DFT results

formula, space group, case, theory, remark, result, expt.
Al₅CoFe₄, P4/mmm, "neutral O in an interstitial position, 40-atom host supercell", SOGGA, -, spin polarisation of the electronic states near the Fermi level -46.64 %; total magnetic moment per cell 12.17 μB; highest spin magnetic moment among all atomic sites 1.624 μB, -
Bi₃In₃S₈, R3̄m, -, LDA, -, N(E) within ~0.4 eV of E_F 0.229 states/eV per atom, -
GaAu₂CaGe, P4/nmm, "neutral antisite Au on the Ge sublattice, 30-atom host supercell", PBEsol, -, N(E) within ~0.4 eV of E_F 0.416 states/eV per atom, -
(100)-oriented Ga₂PdPtLa surface, P4/nmm, 8.6-Å-thick slab, r2SCAN+SOC, -, workfunction 3.9 eV, -
AuPdCa₂, P4/mmm, -, HSE06, -, N(E) within ~0.4 eV of E_F 0.379 states/eV per atom, -
ErCoIn5, P4/mmm, "Pd substituting for Co, 1 in 4", PBEsol, -, length of lattice vector a 4.536 angstrom; lattice parameter c 7.388 angstrom; average bond length at the dopant site (8 nearest neighbors) 2.756 angstrom; relative change in mean atomic volume 1.570 %, -
V5Pd, C2/m, "(100) surface, 17.7 Å film", HSE06, doubtful: it includes the strain energy of another functional's geometry, E_surf 3.0 J m-2, -
GaInAs₂, I4̄2m, -, r2SCAN, -, theoretical max. energy gap near E_F 0.384 eV; theoretical ε(lowest unoccupied) − ε(highest occupied) 0.384 eV, "Ga0.5In0.5As (alloy): band gap 0.8 eV (polycrystal, 100 K, direct, n = 5e16 to 2.5e18 cm-3, photoconductivity)"
PtTe, -, "film with its surfaces parallel to the (101) planes, thickness ~14 Å, S replacing the outermost Te atoms", LDA, -, EA 5.6 eV, -
GaIn₇Te₂Se₆, Pm, "neutral In vacancy (site 2 of 7), 32-atom host supercell", HSE06+D3(BJ), doubtful, total magnetic moment per cell 0.250 μB; highest spin magnetic moment among all atomic sites 0.028 μB, -
InCe₂Ge₂, P4/mbm, -, LDA, -, net spin moment 0.2 μ_B/atom, -
(010)-oriented Zn₂Ca₃As₄ surface, C2/m, 8.2-Å-thick slab, MS-B86bl, doubtful: the gap is so narrow that the bands may be crossed or inverted, theoretical bandgap 0.1 eV, -
TaZr₄N₄, I4/m, -, r2SCAN, -, N(E) within ~0.4 eV of E_F 0.301 states/eV per atom, -
(112̄0)-oriented Cd₃Mg₂S₄Se surface, R3m, 8.2-Å-thick slab, MS-PBEl, doubtful: it includes the strain energy of another functional's geometry, E_surf 0.4 J m-2, -
Fe₃MnSe₄, P4̄2m, "Au-on-Mn substitution, 1 out of 4", PBEsol, -, N(E) within ~0.4 eV of E_F 0.915 states/eV per atom; spin polarisation of the electronic states near the Fermi level -28.89 %; total magnetic moment per cell 4.118 μB; highest spin magnetic moment among all atomic sites 2.534 μB, -
Ruddlesden-Popper strontium orthotitanate, I4/mmm, "H-on-O substitution (next to 1 Ti), 1 out of 20", WC, doubtful, total magnetic moment per cell 0.111 μB; highest spin magnetic moment among all atomic sites 0.021 μB, -